Computed values

crystal & symmetry & system & theory & remark & result \\
\hline
titanium monosilicide & Pnma, no. 62 & point defect Au_Si & r²SCAN & - & Bader charge of Au -1.93 e; magnetic moment of Au 0 μB; relaxation volume 8.8 Å³; shortest Au-Si distance 2.42 Å; shortest Au-Ti distance 2.65 Å \\
niobium trialuminide & I4/mmm, no. 139 & point defect Au_Al, the lowest of the inequivalent sites & r²SCAN & - & Bader charge of Au -2.41 e; magnetic moment of Au 0 μB; relaxation volume 3.1 Å³; shortest Au-Al distance 2.68 Å; shortest Au-Nb distance 2.95 Å \\
added Au atom in a-Ti38B25N37 & - & relaxed from the largest voids, mean over sites & r²SCAN & a learned potential made the glass & Bader charge of Au (at the easiest hop's saddle) -0.64 e; Bader volume of Au (at the easiest hop's saddle) 21.4 Å³; magnetic moment of Au (at the easiest hop's saddle) 0 μB; distance from Au to its nearest atom (at the easiest hop's saddle) 2.10 Å \\